First-principles data

* PbC₃ (space group P4̄m2): DFT (PBE) formation energy 1.6 eV per atom
* ZrNbCN (space group Pmm2): DFT (PBE) formation energy -0.6 eV per atom
* Ta₂Co₃Ag (space group R3̄m): MACE-MPA-0 (machine-learned potential) formation energy 0.2 eV per atom
* WTiC (space group Pna2₁): DFT (PBEsol) (remark: doubtful: it includes the strain energy of another functional's geometry) formation energy -0.5 eV per atom